* Au2TlKTe2 (P-3m1): PET-MAD-S 1.6 (machine-learned potential) bulk modulus 32 GPa
* NiPd3Se4 (P42/m), neutral Ni vacancy defect (Vac_Ni), 32-site supercell: DFT (PBEsol) (remark: doubtful: the average over energy may be far from the value at the Fermi level itself, and can even change the other way) density of states within about 0.4 eV of the Fermi level 0.428 states/eV per atom
* WC-type NbN, Sb-on-Nb substitution (Sb_Nb), sublattice concentration 1/18: vdW-DF2 substitution energy 5.66 eV
* AuSrP (Pmmm), Te-on-P substitution (Te_P), x_Te = 25%: DFT (PBEsol) density of states within about 0.4 eV of the Fermi level 0.308 states/eV per atom